Simulation summary

Calculations on a pair made of a sulfur substitutional and a selenium substitutional in c-silicon (q = 0, C3v) with HSE06 at r²SCAN's lattice yield an average distance between the defect S and its 3 neighbouring Si atoms in a supercell of 64 lattice sites sampled at a single k-point of 2.296 Å.